Simulation summary

monoclinic La4B4Br5 (C2/m, no. 12) by r2SCAN+rVV10 → dNN(B–B) 1.59 Å, shortest La–B distance 2.63 Å, shortest La–Br distance 3.07 Å
orthorhombic CaNiMoO(PO4)2 (Pnma, no. 62) by r2SCAN+U shifted to the HSE06 gap → refractive index at 589 nm for light polarized along a 1.89, refractive index along the b axis at 589 nm 1.90, refractive index nc at 589 nm 1.95
YMnFe4 (F-43m) by r²SCAN → ⟨q_Bader⟩(Y) 1.48 e, ⟨q_Bader⟩(Mn) 0.26 e, ⟨q_Bader⟩(Fe) -0.43 e
trigonal Y3SnCN (P-3m1, no. 164) by r²SCAN → Fermi-level density of states 0.32 per eV per atom
Zr6BSb2 (P-62m), 121Sb Mössbauer spectrum by r²SCAN → antimony isomer shift referenced to InSb 2.22 mm/s, Sb quadrupole coupling constant -0.24 mm/s, EFG Vzz (Sb) 0.55 ×10²¹ V/m², (Vxx − Vyy)/Vzz at the Sb site 0.00
SrHAsO4·H2O (Pbca) by HSE06 → computed bandgap 6.16 eV
LaLuO2 (R-3m) by r²SCAN → magnitude of the Lu quadrupole coupling constant 1144 MHz, highest Lu NQR frequency 245 MHz, EFG Vzz (O) -0.54 ×10²¹ V/m², (Vxx − Vyy)/Vzz at the O site 0.00, magnitude of the O quadrupole coupling constant 0.334 MHz, highest O NQR frequency 0.100 MHz
rhombohedral ZrNi9Zn2 (R-3m, no. 166) by r²SCAN → Zr 4d PDOS at EF (states/eV/Zr atom) 0.54, Ni 3d PDOS at EF (states/eV/Ni atom) 0.83, Zn 3d PDOS at EF (states/eV/Zn atom) 0.007